First-principles data

At the r²SCAN level, LaPd$_2$Ge(100) surface (space group Pnma) shows a work function Φ of 2.7 eV.
According to HSEsol, MgHg$_7$Zn$_{24}$Se$_{32}$ (space group Cm) has a bandgap calculated with spin–orbit coupling (SOC) of 1.60 eV, a ρ of 6.07 g/cc and a decomposition energy ΔE$_d$ (compound minus competing phases) of 9 meV per atom.